First-principles data

Crystal & Symmetry & Case & Theory & Result \\
\hline
rhombohedral C1 Ge1 Si1 Sn1 & No. 160 & +4.5% shear strain between [1-100] and [11-20] & DFT (PBEsol) & average distance from each atom to its closest neighbor 2.085 Å; shortest Si–X distance (X in the first shell) 1.888 Å; d$_{max}$ from Si to its first coordination shell 1.888 Å \\
GaAl2N3 & Cmc21 & on the lattice of InAl2N3 & DFT (PBE) & average distance from each atom to its closest neighbor 1.977 Å; mean distance d$_{avg}$ of the 4 nearest atoms from the Ga site 2.044 Å \\